DFT results

Calculations on the (001) face of pyrite-type lead(IV) oxide (Pa-3, No. 205) (t_film = 10.8 Å) with DFT-LDA (remark: doubtful: it includes the strain energy of another functional's geometry) yield a surface energy per unit area of 1.32 J m-2. Calculations on the (100) face of Ti4Co (I4/m, No. 87) (t_film = 7.0 Å) with BLYP (remark: doubtful: it includes the strain energy of another functional's geometry) yield a surface energy per unit area of 1.45 J m-2. Calculations on the (010) face of Ca2Cu2Sn (C2/c, No. 15) (t_film = 11.2 Å) with PET-OMAD-S (machine-learned potential) yield a surface energy per unit area of 0.78 J m-2. Calculations on the (100) face of BaCa (P4/nmm, No. 129) (t_film = 14.0 Å) with r2SCAN+SOC (remark: doubtful: it includes the strain energy of another functional's geometry) yield a surface energy per unit area of 0.41 J m-2.